Simulation summary

r2SCAN ΔSCF on r2SCAN+rVV10 geometries gives a surface Hf atom (bonded to 4 O, 2 F and H, and to C of the adsorbate; 1.0 Å below the adsorbate-free surface's top heavy atom) beside intact adsorbed ZnEt2 on fluorinated monoclinic HfO2(001), with 7.6 bridging F per nm² (coverage 0.95 per nm²) (remark: its lab check passed, but had no case like this; one of several forms of this termination; the surface is metastable, as it has a lower form; its calibration, in a metal, may not carry over; less sure for a transition metal in a compound) a Hf 4f7/2 core ionization energy (relative to the vacuum level of the surface with no adsorbate, calibrated using one experimental peak) of 22.73 eV.